Calculated properties

Within DFT (PBEsol), tetragonal MgZn2O3 (space group I-4m2) ((001)-plane biaxial strain: -1.2%) is found to have a strain energy per atom of 1.089 meV atom⁻¹ and a ⟨σ∥⟩ (tension positive) of -1.249 GPa.
Within PBE+U, hexagonal ordered TiTe0.25Se0.75 (space group P-6m2) is found to have a density of states within about 0.2 eV of the Fermi energy of 0.607 states/eV per atom.